compound  space group  system  method  remark  result
m-HfO₂  -  Au incorporated on the Hf sublattice (Au(Hf)), total spin moment of 1 μB in the 0 charge state and 0 μB in the -1 charge state  HSE06 hybrid DFT  one charge is never the lowest (negative U); such barriers missed their lab check, and real ones can be far lower  classical e⁻ capture barrier (CCD curve crossing, q_initial = 0) 1.58 eV
diamond cubic Si  -  interstitial Fe atom (Feᵢ), total spin moment of 3 μB in the +1 charge state and 2 μB in the 0 charge state  DD-r2SCAN  this level is far from its measurements; from an extrapolated curve; such barriers missed their lab check, and real ones can be far lower  classical e⁻ capture barrier (CCD curve crossing, q_initial = +1) 0.92 eV; classical hole capture barrier at charge 0 from the configuration coordinate diagram 0.48 eV
monoclinic ZrO₂  -  Te incorporated on the O sublattice (Te(O)), on O bonded to 4 Zr at 2.21 Å on average, magnetization 0 μB per cell at charge +4 and 1 μB per cell at charge +3  DD-r2SCAN  it has rearranged away from the named sites; one charge is never the lowest (negative U); an unsure charge correction; from an extrapolated curve; such barriers missed their lab check, and real ones can be far lower  classical e⁻ capture barrier (CCD curve crossing, q_initial = +4) 0.61 eV
α-GaN  -  Nb incorporated on the Ga sublattice (Nb(Ga)), total spin moment of 1 μB in the +1 charge state and 2 μB in the 0 charge state  DD-r2SCAN  from an extrapolated curve; such barriers missed their lab check, and real ones can be far lower  classical hole capture barrier at charge 0 from the configuration coordinate diagram 2.28 eV
beta-Si₃N₄  -  Sb incorporated on the N sublattice (Sb(N)), on N bonded to 3 Si at 1.74 Å on average, magnetization 0 μB per cell at charge +4 and 1 μB per cell at charge +3  HISS  it has rearranged away from the named sites; an unsure charge correction; such barriers missed their lab check, and real ones can be far lower  classical hole capture barrier at charge +3 from the configuration coordinate diagram 0.08 eV; Marcus activation energy for hole capture by the defect in charge state +3 0.08 eV
4H-SiC  P63mc  interstitial Ir, net spin 1 μB at charge +2 and 0 μB at charge +1, in a metastable form at charge +1  r2SCAN meta-GGA  one charge is never the lowest (negative U); a lower electronic state was found; such barriers missed their lab check, and real ones can be far lower  classical hole capture barrier at charge +1 from the configuration coordinate diagram 0.20 eV; Marcus activation energy for hole capture by the defect in charge state +1 0.13 eV
diamond-cubic Ge  Fd3̄m, cubic  substitutional Co dopant (Co(Ge)), total spin moment of 2 μB in the -1 charge state and 3 μB in the -2 charge state  HSE06 hybrid DFT  this level is far from its measurements; from an extrapolated curve; such barriers missed their lab check, and real ones can be far lower  classical hole capture barrier at charge -2 from the configuration coordinate diagram 0.75 eV
low quartz (SiO₂)  -  interstitial Ag atom (Agᵢ), total spin moment of 1 μB in the +2 charge state and 0 μB in the +1 charge state  HSE06 hybrid DFT  such barriers missed their lab check, and real ones can be far lower  classical hole capture barrier at charge +1 from the configuration coordinate diagram 0.20 eV; Marcus activation energy for hole capture by the defect in charge state +1 0.19 eV
monoclinic HfZrO₄  Pc, monoclinic  Ga incorporated on the Hf sublattice (Ga(Hf)), total spin moment of 1 μB in the 0 charge state and 0 μB in the -1 charge state  r2SCAN meta-GGA  the same atoms are lower as another defect; such barriers missed their lab check, and real ones can be far lower  classical e⁻ capture barrier (CCD curve crossing, q_initial = 0) 1.82 eV
beta-Ga₂O₃  -  interstitial N atom (Nᵢ), total magnetic moment 0 μB for q = +3 and 1 μB for q = +2, metastable configuration at q = +3  r2SCAN meta-GGA  the same atoms are lower as another defect; the host also self-traps holes; such barriers missed their lab check, and real ones can be far lower  classical hole capture barrier at charge +2 from the configuration coordinate diagram 0.19 eV; Marcus activation energy for hole capture by the defect in charge state +2 0.18 eV
α-Al₂O₃  R3̄c, rhombohedral  Pd incorporated on the Al sublattice (Pd(Al)), total spin moment of 2 μB in the -1 charge state and 1 μB in the -2 charge state  DD-r2SCAN  from an extrapolated curve; such barriers missed their lab check, and real ones can be far lower  classical e⁻ capture barrier (CCD curve crossing, q_initial = -1) 0.50 eV
wurtzite AlN  -  Sn incorporated on the Al sublattice (Sn(Al)), total spin moment of 0 μB in the +1 charge state and 1 μB in the 0 charge state  HSE06 hybrid DFT  one charge is never the lowest (negative U); from an extrapolated curve; such barriers missed their lab check, and real ones can be far lower  classical e⁻ capture barrier (CCD curve crossing, q_initial = +1) 0.00 eV